[r²SCAN] Zr3Ta2C5 (R-3m), neutral C vacancy: E_f(VX) for the most electronegative element X = 0.91 eV, total magnetic moment change ΔM upon vacancy formation = 0.00 μ_B
[r2SCAN+rVV10] SrSnS3 (Pnma): density = 4.44 g/cm3, energy above the convex hull of competing phases = -23 meV atom⁻¹, E_coh = 4.24 eV per atom
[r2SCAN+rVV10] Sc3SbN2 (P63/mmc): elastic shear modulus = 85 GPa, modulus of elasticity = 212 GPa
[r²SCAN] Ru₂BaGe₂ (Fddd, #70), hydrogen interstitial: interstitial hydrogen binding energy = -0.06 eV, relaxation volume Ω_rel of an interstitial hydrogen atom = 3.2 Å3, M_tot(host cell + one H atom) − M_tot(host cell) = 0.00 μ_B
[r²SCAN] Lu17Al6TcO36 (P1) (remark: the magnetic order is undecided): magnetic moment = 0.03 μ_B/atom
[r²SCAN] Sc₂N (Fd3̄m, #227): B0 = 112 GPa
[the study of adsorption in HSE06+D4 (starting from r2SCAN's structures)] Ga₂Sr₃O₆ (I4/mmm, #139), (0 0 1) surface plane: adsorption energy ΔE_F calculated with HSE06+D4 = 1.39 eV
[r²SCAN] Pt₃BaLi₂ (P6/mmm, #191), (101̄0) surface plane: γ_surf = 1.03 J/m^2
[r2SCAN+U] La8Cu7AsO24 (Pm-3m): largest local moment = 0.80 μ_B, magnetization = 0.00 T, absolute value of the spin polarization at EF = 85 %
[r²SCAN] ScKSe₂ (R3̄m, #166): B0 = 45 GPa
[PBEsol] Pd15VSe32 (P-1), compare: elements: PBEsol band gap = 0.00 eV
[r2SCAN+U] perovskite VCdO₃ (Pnma, #62): elastic shear modulus = 93 GPa, modulus of elasticity = 242 GPa
[HISS] SmTlS₂ (R3̄m, #166) (remark: 4f levels left out): calculated HISS band gap = 2.55 eV, calculated HISS minimum direct gap minus fundamental gap = 0.87 eV
[PBEsol] Li2Cu3Ga (R-3m): elastic shear modulus = 41 GPa, modulus of elasticity = 106 GPa
[r2SCAN+D4] Ge₂Te (Cmcm, #63): density = 5.39 g/cm3, energy above the convex hull of competing phases = 46 meV atom⁻¹, electronic density of states at the Fermi level N(EF) = 0.10 per eV per atom
[r²SCAN] TaTiSi (Fddd, #70), (0 1 2) surface plane: work function Φ = 4.09 eV
[r²SCAN] Ag₂Mg₃ (R3̄m, #166), (112̄0) surface plane: γ_surf = 0.87 J/m^2
[r2SCAN+rVV10] Bi₂Se₃ (C2/m, #12): density = 7.56 g/cm3, energy above the convex hull of competing phases = 62 meV atom⁻¹, E_coh = 3.02 eV per atom; vs experiment: Bi2Se3 (R-3m): cohesive energy 2.62 eV per atom (heats of formation); Bi2Se3 (tetradymite, R-3m): density 7.51 g/cm³
[r²SCAN] Fe₄Zr₃Si₄ (Immm, #71), spin-paired calculation: density = 6.54 g/cm3, E_coh = 5.46 eV per atom, electronic density of states at the Fermi level N(EF) = 0.838 per eV per atom
[r2SCAN+rVV10] Sr(C3HO4N4)2·4H2O (C2/c): magnetic moment = 0.00 μ_B/atom
[r²SCAN] OsHf₇O₁₆ (Fm3̄m, #225): magnetic moment = 0.00 μ_B/atom
[HSE06] V₇NbIn₂₄O₅₆ (Fmm2, #42): calculated Eg = 2.86 eV
[RPA, on RPBE's structures] Au₄Pd₄Ta (I4/mmm, #139), (1 1 0) surface plane: E_ads(H) from the RPA = 0.06 eV
[a learned potential (on structures that it relaxed and DFT didn't)] Pb3Fe2Te2O12 (Cc), ion: Cu, by: interstitial, directions: 1: Em (Cu_i, lowest-barrier path, MLIP) = 0.833 eV